diamond cubic Si (space group Fd-3m), S on Si's site, charge +1, spin 1/2, about C3v symmetry, nucleus: S with 4 Si at 2.42 to 2.46 Å, part of the defect, 2.45 Å from the atom with the most spin / r²SCAN on HSE06 geometries / quadrupole coupling eQVzz/h of ³³S: -0.43 MHz / net spin on the atom (in its Voronoi cell): 0.036 electrons